Simulation summary

orthorhombic La2OSe2 [Cmc21], (110) face, film thickness 16.1 Å; HISS; E_vac − E_VBM 5.71 eV
tetragonal lanthanum iridium zinc germanide La2Ir4ZnGe3 [P-4m2], H_i^{0}, 30-atom host supercell, chemical potentials taken from the elemental phases; HSE06 (remark: doubtful: it includes the strain energy of another functional's geometry); formation energy E_f 0.06 eV